PET-MAD-S 1.6 (machine-learned potential) predicts that TaZr3Si3Ge (Pmm2) has a lowest optical phonon at the zone centre (negative if imaginary) of -127.1 cm⁻¹. PET-OMat-S (machine-learned potential) predicts that the Zr-Ta-W-Cr compound ZrTa₂W₂Cr (C2/m) has a volume of 17.5 Å³ per atom. DFT-PBEsol predicts that ScAlO₃ (scandium aluminum oxide) (R3) (R3-ordered, unlike-pair fraction 62%) (remark: doubtful) has a hole mass (harmonic mean over directions) of 1.316 m_e. DFT (r2SCAN) gives TlGa₃AlSb₅ (thallium gallium aluminum antimonide) (R3m) an energy of formation of -0.15 eV per atom. PET-MAD-S 1.6 (machine-learned potential) predicts that ordered TiSi₀.₇₅Ge₀.₂₅ (P2/m) has an energy of formation of -0.52 eV per atom. PBE+D3(BJ) gives ordered SnS₀.₆Se₁.₄ (Cm) (+2.4% equibiaxial strain in (010)) a longest distance from Sn to its first shell of neighbours of 2.764 Å and a strain normal to the (010) plane of -0.837 %. Tersoff (force field) gives Ge₂Si (P3m1) (uniaxial strain ∥ [11-20]: -1%) an energy relative to the unstrained cell of 0.977 meV/atom and a uniaxial stress, positive in tension of -1.436 GPa. hybrid DFT (HSE06) predicts that a sheet of WMoSeTe3 (remark: doubtful) has an ionization potential of 5.33 eV.